DFT results

Zr5AlSn3 (space group P63/mcm), neutral Sn vacancy, 36-atom cell, from the pure elements by HSE06 (remark: doubtful: it includes the strain energy of another functional's geometry) -> formation energy E<sub>f</sub> 4.28 eV
Ba<sub>6</sub>ZrO<sub>8</sub> (space group Fm-3m, #225) by SevenNet-l3i5 (machine-learned potential) -> bulk modulus B 71 GPa